Computed values

Q: What does optPBE-vdW give for the (010) surface of Pb5CdSe6 [C2/m] (19.1 Å film) (remark: doubtful: it includes the strain energy of another functional's geometry)?
A: The surface energy is 0.48 J/m2.

Task: estimate the PBEsol+DMFT result for a Pb-for-Ru substitution (Pb_Ru) in Ba2LaRuO6 [#148] (1 in 4) (remark: not the ground state).
Answer: largest lasting moment of a d shell in the paramagnet 2.175 μB and largest instantaneous moment of a d shell 2.550 μB

Task: estimate the r2SCAN+D3(BJ) result for a Se-for-Bi substitution (Se_Bi) (3-fold site) in BiAt [#12] (1 in 12).
Answer: lattice constant a 14.82 Å, lattice constant b 4.486 Å, lattice constant c 10.69 Å, mean distance from the doped site to its 3 nearest neighbours 2.836 Å and change in volume per atom -1.563 %

Task: estimate the HSE06 hybrid DFT result for a Zr-for-Co substitution (Zr_Co) in L12-ordered CoPt3 (1 in 8) (remark: doubtful).
Answer: net spin moment of the cell 24.31 μB